DFT results

crystal, space group, case, theory, remark, result
AgSc2AsSe2, I-4m2, cell parameters taken from AgIn2AsSe2, DFT-r2SCAN, -, isotropic shear modulus μ (Hill approximation) 9.00 GPa; VRH Young's modulus 25.49 GPa; C11 70.44 GPa; C12 37.88 GPa; C13 45.09 GPa
Ti6MnSb2, P-62m, -, PET-OMat-S (machine-learned potential), -, isotropic shear modulus μ (Hill approximation) 49.36 GPa; VRH Young's modulus 129.7 GPa; Poisson's ratio (Voigt–Reuss–Hill average) 0.314; longitudinal acoustic velocity (polycrystalline average) 5.436 km s⁻¹; transverse elastic wave velocity in the polycrystal 2.830 km s⁻¹; ΘD (elastic) 362.9 K
CuGeF4, C2/c, -, HLE16, -, highest spin moment of any atom 0.556 μ_B
TiPt4S4Se6, P3m1, +6.75% shear strain between [1-100] and [0001], GFN1-xTB (tight binding), doubtful: the gap is so narrow that the bands may be crossed or inverted, "calculated direct gap Eg,dir 0.050 eV"